Simulation summary

Task: estimate the rev-vdW-DF2//r²SCAN+rVV10 result for the etch step (*Ge)2GeBr2 + Br(g) → (*Ge)GeBr3 + *Ge• (Br• breaking the Ge-Ge back bond; once the site has reacted with 1 Br2) on Ge(100)-(2×1) slab fully Br-capped at the dimers, one Br per dimer atom (1.28 nm² surface cell) (remark: r2SCAN+rVV10 missed its lab check on barriers; includes the strain of a crowded layer; its electronic state is in doubt; one ligand starts as a bridge to another atom; other bonds change too; semilocal DFT tends to lower or remove radicals' barriers; without the halogen atom's spin-orbit coupling).
Answer: transition-state energy relative to the separated reactants -0.36 eV

Task: estimate the PBE0-D3(BJ) on r²SCAN+rVV10 geometries result for the reaction P=O + H2 → P(H)-OH of one molecule with one P=O bond in Si32P4O74 model of phosphosilicate glass with one phosphorus atom per eight silicon atoms (at one representative 1.45 Å bond, attacked P with P–O bond lengths of 1.45, 1.57, 1.58 and 1.58 Å, double-bonded O bound to 1 P) (remark: barely checked against measurements; the glass is a bond-switching model; probably about 0.2 eV too low, to judge by coupled cluster on molecules).
Answer: energy of the transition state with respect to the separated reactants (free molecule and glass) 2.11 eV and activation energy relative to the molecule's lowest-energy state next to the bond 2.24 eV

Q: What does PBE0-D3(BJ) on r²SCAN+rVV10 geometries give for the reaction Ge-Ge + H2 → Ge-H + H-Ge of one molecule with one Ge-Ge bond in GeSe with an amorphous structure (at one representative 2.72 Å bond, attacked Ge coordinated to 2 Se and 1 Ge, leaving Ge coordinated to 2 Se and 2 Ge at 114°, 115° and 127° to that bond) (remark: barely checked against measurements; a learned potential made the glass; probably about 0.2 eV too low, to judge by coupled cluster on molecules)?
A: The energy of the transition state with respect to the separated reactants (free molecule and glass) is 1.20 eV and the activation energy relative to the molecule's lowest-energy state next to the bond is 1.27 eV.

Q: What does r²SCAN+rVV10 give for the etch step *NH + HCl(g) → Cl (on 2 W) + *NH-H (HCl splitting its H-Cl bond; once the site has reacted with 1 HCl) on bare tetragonal W2N(001), of the β-Mo2N type (1.46 nm² surface cell) (remark: not checked against measurements; a barrierless path may exist; a higher saddle may lie on the way; a lower path may exist; the reference surface relaxed to a lower form; the saddle covers only a later part of the step; the surface is metastable, as it has a lower form)?
A: The transition-state energy relative to the separated reactants is -1.26 eV.